When gaseous BCl3(PH3)⁺ (doublet, in loosely held pieces, cation of: trichloro(phosphine)boron) is calculated with ωB97X-D3(BJ) (remark: DFT may falsely share the charge between the ion's pieces), the shortest B–Cl distance is 1.699 angstrom and the d(B–P) is 3.422 angstrom. We ran ωB97X-D3(BJ) on gaseous BCl2(OEt) (name: dichloro(ethoxy)borane) and found that its shortest center-to-ligand B-Cl distance is 1.756 angstrom, its longest center-to-ligand B–Cl distance is 1.767 angstrom, its d(B–O) is 1.334 angstrom, its chlorine–boron–chlorine angle is 119 deg, its smallest ∠(Cl–B–O) is 119 deg and its widest angle at boron between B–Cl and B–O bonds is 123 deg. We ran ωB97X-D3(BJ) on gaseous BCl2(OSiH3)⁺ (doublet, cation of: dichloro(siloxy)borane) and found that its shortest center-to-ligand B-Cl distance is 1.692 angstrom, its longest center-to-ligand B–Cl distance is 1.866 angstrom, its d(B–O) is 1.337 angstrom, its chlorine–boron–chlorine angle is 117 deg, its smallest ∠(Cl–B–O) is 113 deg and its widest angle at boron between B–Cl and B–O bonds is 130 deg.